orthorhombic ordered Sc0.75Al0.25N in Cmmm, no. 65
functional: DFT (r2SCAN)
theoretical density: 4.25 g/cm³
formation energy ΔEcp relative to the most competing phases: 142 meV atom⁻¹
cohesive energy: 6.25 eV atom⁻¹

monoclinic Cr2VO3(OH)3 in Cm, no. 8
functional: r²SCAN+U+rVV10
enthalpy of formation: -1.9 eV atom⁻¹

tetragonal tantalum tungsten selenide TaWSe in P4/nmm, no. 129
functional: r²SCAN+rVV10
enthalpy of formation: -0.3 eV atom⁻¹

monoclinic potassium magnesium bromide KMgBr3 in Pm, no. 6
functional: DFT (r2SCAN)
theoretical density: 2.98 g/cm³

rhombohedral radium bismuth protactinium oxide Ra2BiPaO6 in R-3, no. 148
functional: hybrid DFT (HSE06)
atomic volume: 18 Å^3/atom

wurtzite-derived Mg2SbN3 in Cmc21
functional: hybrid DFT (HSE06)
computed minimum direct band gap: 2.77 eV
theoretical density: 4.38 g/cm³
formation energy ΔEcp relative to the most competing phases: 43 meV atom⁻¹

hexagonal tantalum rhenium sulfide Ta3ReS6 in P6_322, no. 182, compare: mixture
functional: PBEsol against the same mixture
PBEsol energy relative to the mixture of competing phases: 34 meV atom⁻¹

hexagonal lead mercury fluoride PbHgF6 in P-6, no. 174
functional: DFT (r2SCAN)
computed minimum direct band gap: 1.57 eV